{"compound": "reaction Ru(Cp)* → Ru(cyclo[CCHCHCHCH])* + H* on Ru/Si-terminated CsCl-type RuSi(110)", "method": "r2SCAN+rVV10//rev-vdW-DF2", "remark": "the same calculation in rev-vdW-DF2 missed its lab check", "activation energy (Ea) relative to the adsorbed reactant state [eV]": 1.54}
{"compound": "gas-phase dissociation Hf(OMe)4(PH3) → Hf(OMe)4 + PH3", "method": "PBE0-D3(BJ)//ωB97X-D3(BJ)", "remark": "not checked against measurements", "bond cleavage energy at 0 K [eV]": 0.11}
{"compound": "symmetric Σ57 (227) tilt boundary about [1-10] in bcc-Mo", "method": "DFT (r2SCAN)", "remark": "not checked against measurements; the work of separation may be too high; may not be converged", "W_sep [J/m2]": 4.49}
{"compound": "alpha-aluminium oxide", "space_group": "No. 167", "system": "pair made of substitutional C on the O site and substitutional C on the O site, charge -2", "method": "DFT (r2SCAN)", "Al Bader charge (one atom, 2.6 Å from the defect center) [e]": 2.48, "O Bader charge (one atom, 3.1 Å from the defect center) [e]": -1.69, "Al Bader charge (one atom, 3.1 Å from the defect center) [e]": 2.50, "mean Bader charge on 2 O atoms at 3.5 Å from the defect centre [e]": -1.68}
{"compound": "low-cristobalite SiO2(101) with 4.9 single silanol groups per square nanometre", "system": "reaction O-Sn(NMe2)3* → O-Sn(NMe2)(NMeCH2)* + HNMe2 (hydrogen transfer between ligands; following O-H* + Sn(NMe2)4 → O-Sn(NMe2)3* + HNMe2; the grafted Sn is bonded to one O of the surface), 1.63 nm² cell", "method": "transition-state theory on ωB97M-V//r2SCAN+rVV10 with a CCSD(T) cluster correction", "remark": "not checked against measurements; a lower path may exist", "log10 of the rate constant in s⁻¹ at 100 °C": -14.9, "log10 of the rate constant in s⁻¹ at 200 °C": -9.1, "log10 of the rate constant in s⁻¹ at 300 °C": -5.4, "log10 of the rate constant in s⁻¹ at 400 °C": -2.7}
{"compound": "(0001)-oriented wurtzite Al0.75Y0.25N between short-circuited silicon-terminated CoSi2(111) electrodes", "system": "8 cation planes thick, ordered alloy with zigzag chains of the rarer cation, fluorite-type CoSi2 strained to fit the film, abrupt single-domain model", "method": "r2SCAN+rVV10", "remark": "not checked against measurements; an electrode reconstructed", "out-of-plane electric field in the film (negative when opposite to the polarization) [MV/cm]": 3.2}
{"compound": "CuAl2 (copper dialuminide)", "space_group": "No. 140", "system": "interstitial Br (Br(i)) diffusion", "method": "RPBE on rescaled r2SCAN geometries", "remark": "not checked against measurements; the small cell strains the interstitial, raising its energy; the small cell strains the saddle, raising its energy; the whole cell distorts at a saddle, so it may depend much on the cell's size; one hop wasn't confirmed by a DFT saddle, so a barrier may be higher", "3D migration energy barrier Em without zero-point correction [eV]": 1.59, "Em for 3D diffusion (incl. r2SCAN ZPE) [eV]": 1.57}
{"compound": "the gas-phase ion-pair formation e⁻ + As(NCO)3 → As(NCO)2⁺ + NCO⁻ + e⁻", "method": "r2SCAN-D4//ωB97X-D3(BJ)", "remark": "not checked against measurements", "0 K thermochemical threshold energy [eV]": 7.89}
{"compound": "attack of HF(aq) that breaks the Si–N bond of Si(NHSiH3)(NH2)2-NHSiH3 (a cluster representing silicon nitride)", "system": "3 further explicit waters, etchant at 1 mol/L, an alternative to the lowest path found, associative path", "method": "ωB97M-V/SMD//B3LYP-D4", "remark": "this method missed its lab check; ωB97M-V's Si-N barriers are far below those from measured etch rates", "Gibbs free energy barrier at 25 °C (largest rise from the reactants or any preceding minimum) [kJ mol⁻¹]": 67.7}
{"compound": "GeSi", "space_group": "No. 216", "system": "Si recoil, bonded to 4 Ge, 144-atom cell at 0 K, kicked along [-1 1 0.2], 43° from pointing at a bonded neighbour, on a line that passes 0.5 Å from the Si atom 3.9 Å ahead, one trajectory after a recoil of 11.9 eV", "method": "RPBE on r2SCAN geometries", "remark": "not checked against measurements", "stored defect energy after relaxation [eV]": 5.64}
{"compound": "Nb3Al (triniobium aluminide)", "space_group": "No. 223", "system": "N interstitial", "method": "PBEsol + defect scattering theory", "remark": "not checked against measurements; the lattice has imaginary phonons in one or more functionals; may not be converged with the cell's size; may depend on the cell's size", "Δρ0/c in the dilute limit [μΩ cm per at.%]": 53.4}
{"compound": "Zr(NEtMe)4 adsorbed on Si(100)-(2×1), with one Cl on each dimer atom", "system": "coverage 0.42 per nm², intact", "method": "HSE06-D3//r2SCAN+rVV10", "remark": "not checked against measurements; the gap nearly closes, so it's sensitive to the cell and method", "adsorbate binding energy Eb (more negative = stronger binding) [eV]": -0.71}
{"compound": "B3-type Al0.75Sc0.25N with cation-site occupancies of 2.08% Ca and 2.08% Hf", "system": "stress-free, one quasi-random Al34Sc12HfCaN48 cell", "method": "DFT-PBEsol", "remark": "not checked against measurements", "a [Å]": 4.523}
{"compound": "amorphous multicomponent oxide with In, Ga and Zn cations in a mole ratio of 1:3:2", "system": "O atom (bonded to 1 In, 1 Ga and 1 Zn; to 1 In, 2 Ga and 1 Zn without the defect; 3.12 Å from the defect) at an O vacancy (charge 0; the missing O was bonded to 3 In and 1 Ga; nearest metals Ga at 1.7 Å, In at 2.2 Å, In at 2.5 Å, In at 2.6 Å and Zn at 3.1 Å)", "method": "HSE06 on r2SCAN geometries", "remark": "such values missed their lab check; a learned potential made the glass", "nuclear quadrupole coupling constant C_Q of ¹⁷O [MHz]": 5.78}
{"compound": "gas-phase dissociative electron attachment e⁻ + Rh(acac)(CO) → Rh(CO) + acac⁻", "system": "acac: acetylacetonato", "method": "r2SCAN-D4//ωB97X-D3(BJ)", "remark": "not checked against measurements", "0 K thermochemical threshold energy [eV]": 0.98}
{"compound": "hexagonal boron nitride", "system": "substitutional Ga on the B site, with the pure elements as reservoirs", "method": "r2SCAN+rVV10 with HSE06 band edges", "remark": "not converged with the cell's size; not checked against measurements", "defect formation energy at mid-gap [eV]": 4.44, "most stable charge state with the Fermi level at midgap [e]": 0.00}
{"compound": "reaction of the OH⁻ ion with Ge(SiH3)F2-H (a cluster model of SiGe) in water that breaks the Ge-H bond", "system": "3 further explicit waters, etchant at 1 mol/L, associative path", "method": "r2SCAN-D4/SMD//B3LYP-D4", "remark": "this method missed its lab check; the change with temperature is unreliable; rough, as its top isn't a saddle; ωB97M-V's barriers for Ge and SiGe are far above those from measured etch rates", "lg(k/s⁻¹) per bond from Eyring theory at 80 °C and c(etchant) = 1 mol/L": -5.1}
{"compound": "gaseous Hf(OMe)4(PH3)", "system": "name: tetramethoxo(phosphine)hafnium", "method": "B2GP-PLYP-D3(BJ)//ωB97X-D3(BJ)", "remark": "not checked against measurements", "vertical ionization potential [eV]": 9.08, "adiabatic ionization energy (rearranged cation) [eV]": 7.54}
{"compound": "isolated neutral Cu–Nb atom pair", "system": "lowest electronic state found, relative to the separate atoms", "method": "scalar-relativistic Hartree-Fock", "remark": "not checked against measurements", "two-body interaction energy at 2.2 Å separation [eV]": 1.033}
{"compound": "isolated neutral Be–Ar atom pair", "system": "lowest electronic state found, relative to the separate atoms", "method": "scalar-relativistic ωB97M-V", "remark": "not checked against measurements", "two-body interaction energy at 1.3 Å separation [eV]": 8.688, "two-body interaction energy at 1.4 Å separation [eV]": 6.040, "two-body interaction energy at 1.5 Å separation [eV]": 4.345, "two-body interaction energy at 1.6 Å separation [eV]": 3.241, "two-body interaction energy at 1.8 Å separation [eV]": 1.978, "two-body interaction energy at 2 Å separation [eV]": 1.289}
{"compound": "bare a-InGaZnO4", "system": "etch step *ZnCl + HCl(g) → *ZnCl-Cl + H (on 1 O) (HCl splitting its H-Cl bond; once the site has reacted with 1 HCl), at a site with one Zn that starts bonded to O at 1.96, O at 1.97, O at 2.05 and Cl at 2.30 Å, 1.16 nm² cell", "method": "r2SCAN+rVV10", "remark": "one patch of a glass that a learned potential made; the reference surface relaxed to a lower form", "ZPE correction to Ea (adsorbed state → TS) [eV]": -0.02, "ZPE correction to the transition-state energy relative to the separated reactants [eV]": 0.00, "change in zero-point energy upon adsorption, before reaction [eV]": 0.02, "change in zero-point energy from the separated reactants to the product [eV]": 0.13}
{"compound": "a free-standing (100) film of 6 cation layers cut from antipolar orthorhombic (Pbca) HfO2", "system": "indexed on a 10.0 × 5.2 × 5.0 Å cell, with 2 × (O replaced by 2 F) on each face per 26 Å² cell", "method": "HSE06 on r2SCAN+rVV10 geometries", "remark": "not checked against measurements; the k-mesh can miss a band edge", "E_vac − E_CBM(bulk) averaged over both faces [eV]": 2.59}
{"compound": "gas-phase reaction Al(CH3CH(CH2)CH3)2Cp → Al(CH3CH(CH2)CH3)Cp + CH3CH(CH2)CH3", "method": "ωB97M-V//PBE0-D3(BJ)", "remark": "not checked against measurements", "molar enthalpy of reaction at 298 K [kJ mol⁻¹]": 319.3}
{"compound": "gas-phase dissociation Al(CH2SiMe3)Cl2⁺ (rearranged) → Al(CH2SiMe3)Cl + Cl⁺", "method": "ωB97M-V//ωB97X-D3(BJ)", "remark": "not checked against measurements", "E_diss at 0 K [eV]": 9.13}